formula  case  functional  remark  thermochemical threshold energy at 0 K [eV]
gas-phase ion-pair formation e⁻ + ScCl2(NHtBu) → ScCl2⁻ + NHtBu⁺ (rearranged) + e⁻  -  PBE0-D3(BJ)//ωB97X-D3(BJ)  not checked against measurements  7.62
gas-phase dissociative ionization e⁻ + Zr(NH2)2(NMe2) → Zr(NH2)2 + NMe2⁺ (rearranged) + 2 e⁻  -  PBE0-D3(BJ)//ωB97X-D3(BJ)  not checked against measurements; a ground state's spin is unsure  9.84
the gas-phase dissociative ionization e⁻ + Te(NEt2)(OH) → Te(NEt2) + OH⁺ + 2 e⁻  -  ωB97M-V//ωB97X-D3(BJ)  not checked against measurements  15.68
gas-phase dissociative electron attachment e⁻ + TeH(NHtBu) → Te(NHtBu)⁻ + H  -  B2GP-PLYP-D3(BJ)//ωB97X-D3(BJ)  not checked against measurements  0.92
gas-phase ion-pair formation e⁻ + MnCp(CO)2(NH3) → MnCp(CO)2⁻ + NH3⁺ + e⁻  -  ωB97M-V//ωB97X-D3(BJ)  not checked against measurements; the double hybrid and the other functionals disagree  9.91
gas-phase dissociative ionization e⁻ + TiCl3(dmp) → TiCl2(dmp)⁺ + Cl + 2 e⁻  dmp: 3-dimethylaminopropyl  PBE0-D3(BJ)//ωB97X-D3(BJ)  not checked against measurements  10.06
the gas-phase dissociative ionization e⁻ + TiCl3(hfac) → TiCl2(hfac)⁺ + Cl + 2 e⁻  hfac: hexafluoroacetylacetonato  r2SCAN-D4//ωB97X-D3(BJ)  not checked against measurements  10.87
gas-phase dissociative electron attachment e⁻ + Pt(CO)2(NMe3) → Pt(CO)2⁻ + NMe3  -  PBE0-D3(BJ)//ωB97X-D3(BJ)  not checked against measurements  -0.41